DFT results

PET-MAD-S 1.6 (machine-learned potential) run on Cu2AlBSe4 [No. 82] finished: Hill-averaged shear modulus GH = 36.71 GPa, Young's modulus E in the Hill approximation = 94.62 GPa, elastic tensor component C11 = 105.8 GPa, elastic tensor component C12 = 58.39 GPa, elastic tensor component C13 = 59.57 GPa, elastic tensor component C33 = 105.7 GPa
MACE-MPA-0 (machine-learned potential) run on CaCo2SiSn [No. 107] (remark: without LO-TO splitting) finished: highest phonon wavenumber at q = 0 (without LO–TO splitting) = 329 cm^-1
v2-sregTM run on half-Heusler NbRuSb [F-43m] finished: theoretical Eg = 0.45 eV
PET-MAD-S 1.6+D3(BJ) (machine-learned potential) run on cesium rubidium potassium antimonide CsRbKSb [No. 216] finished: volume per atom = 40.3 A^3/atom